First-principles data

PbCl3F4 in P-1
functional: r2SCAN+rVV10
F 2p electron count per atom (filled states): 5.5
F 2p-band center vs. EF (occupied states): -4.26 eV

BiCoSb in Pmn21
functional: r2SCAN
Co 3d electron count per atom (filled states): 8.1
Co 3d-band center vs. EF (occupied states): -1.47 eV
Bi 6s electron count per atom (filled states): 1.8
Bi 6s-band center vs. EF (occupied states): -10.99 eV
Bi 6p electron count per atom (filled states): 3.2
Bi 6p-band center vs. EF (occupied states): -2.98 eV

HfSbH in P-6m2
functional: r2SCAN
H 1s electron count per atom (filled states): 1.1
centroid of the occupied H 1s PDOS (E_VBM = 0): -5.70 eV

AlAg2Ca3 in P4/mmm
functional: r2SCAN
Ag 4d electron count per atom (filled states): 9.9
Ag 4d-band center vs. EF (occupied states): -4.98 eV
Al 3p electron count per atom (filled states): 2.9
Al 3p-band center vs. EF (occupied states): -1.33 eV

Sc4AsP2Se in P2/m
functional: r2SCAN
P 3p electron count per atom (filled states): 4.1
P 3p-band center vs. EF (occupied states): -3.34 eV
Se 4p electron count per atom (filled states): 4.8
Se 4p-band center vs. EF (occupied states): -4.64 eV

Sc2YCa in P4mm
functional: r2SCAN
Y 4d electron count per atom (filled states): 2.2
Y 4d-band center vs. EF (occupied states): -1.08 eV
Sc 3d electron count per atom (filled states): 1.8
Sc 3d-band center vs. EF (occupied states): -0.96 eV

Mo2CaBa3O9 in C2
functional: r2SCAN+U
Ba 5p electron count per atom (filled states): 5.9
centroid of the occupied Ba 5p PDOS (E_VBM = 0): -12.34 eV
Mo 4d electron count per atom (filled states): 3.5
centroid of the occupied Mo 4d PDOS (E_VBM = 0): -4.90 eV
O 2p electron count per atom (filled states): 5.0
centroid of the occupied O 2p PDOS (E_VBM = 0): -3.56 eV

In3IrMg3Ge2 in P-62m
functional: r2SCAN
Ge 4s electron count per atom (filled states): 1.5
Ge 4s-band center vs. EF (occupied states): -8.33 eV
Ge 4p electron count per atom (filled states): 3.5
Ge 4p-band center vs. EF (occupied states): -2.64 eV

Y2LaSi4 in Immm
functional: r2SCAN
La 5d electron count per atom (filled states): 2.3
La 5d-band center vs. EF (occupied states): -2.62 eV
La 4f electron count per atom (filled states): 0.2
La 4f-band center vs. EF (occupied states): -1.68 eV
Y 4d electron count per atom (filled states): 2.2
Y 4d-band center vs. EF (occupied states): -2.12 eV

SrCd(SO4)2 in P-3
functional: r2SCAN
Cd 4d electron count per atom (filled states): 10
centroid of the occupied Cd 4d PDOS (E_VBM = 0): -5.79 eV
S 3p electron count per atom (filled states): 1.2
centroid of the occupied S 3p PDOS (E_VBM = 0): -5.89 eV
O 2p electron count per atom (filled states): 5.0
centroid of the occupied O 2p PDOS (E_VBM = 0): -2.69 eV

Bi3O4F in C2/m
functional: r2SCAN+rVV10
F 2p electron count per atom (filled states): 5.7
centroid of the occupied F 2p PDOS (E_VBM = 0): -3.48 eV

AcMgHgH in P4/nmm
functional: r2SCAN
Ac 6d electron count per atom (filled states): 2.5
Ac 6d-band center vs. EF (occupied states): -2.46 eV
Ac 5f electron count per atom (filled states): 0.4
Ac 5f-band center vs. EF (occupied states): -2.48 eV
Hg 5d electron count per atom (filled states): 9.9
Hg 5d-band center vs. EF (occupied states): -7.74 eV